Calculated properties

Calculations on I41/amd TiO2(112) on C2221 Y3TaO7(010), fit 2 with r²SCAN+rVV10 yield a work of separation of 1.45 J/m², a shortest distance across of 1.80 Å and an interface dipole of 0.683 eV. With r²SCAN+rVV10, we obtain for the YAlO3(001)/La2Hf2O7(110) interface a work of separation of 1.14 J/m², a shortest distance across of 1.90 Å and an interface dipole of 0.636 eV. With r²SCAN+rVV10, we obtain for the MoSi2(101)/B6O(10-11) interface (remark: this method failed a lab check: work of separation) a work of separation of 3.22 J/m². Calculations on the PtSe2(0001)/KH(110) interface with r²SCAN+rVV10 (remark: this method failed a lab check: work of separation) yield a work of separation of 0.294 J/m². Calculations on P-3m1 HfSe2(0001) on P-4m2 AlInAs2(100) [zincblende (110)] with r²SCAN+rVV10 yield a work of separation of 0.233 J/m², a shortest distance across of 3.33 Å and an interface dipole of 0.0529 eV. Calculations on the Ta(100)/Pd5B2(11-1) interface, fit 3 with r²SCAN+rVV10 yield a work of separation of 4.45 J/m², a shortest distance across of 2.34 Å and a contact potential of -0.911 eV. With r²SCAN+rVV10, we obtain for the In(101)/cubic CuI(111)A interface, fit 2 (remark: this method failed a lab check: work of separation) a work of separation of 0.587 J/m². With r²SCAN+rVV10, we obtain for Fmmm Cs2P3(001) on P63/mmc MoTe2(0001) a work of separation of 0.254 J/m², a shortest distance across of 3.73 Å and an interface dipole of -2.83 eV. With r²SCAN+rVV10, we obtain for the In(001)/monoclinic HfO2(11-1) interface (remark: this method failed a lab check: work of separation) a work of separation of 0.604 J/m². With r²SCAN+rVV10, we obtain for P6/mmm ThIr5(0001) on Fm-3m Li3Sb(111) (remark: this method failed a lab check: work of separation) a work of separation of 2.59 J/m². Calculations on Ia-3 Sc2O3(100) on Pnma SrCO3(101) with r²SCAN+rVV10 yield a work of separation of 1.14 J/m², a shortest distance across of 2.17 Å and an interface dipole of 0.612 eV. Calculations on Fm-3m Cu(100) on P4/mmm MnPt(001) with r²SCAN+rVV10 yield a work of separation of 3.50 J/m², a shortest distance across of 2.45 Å and a contact potential of -0.573 eV.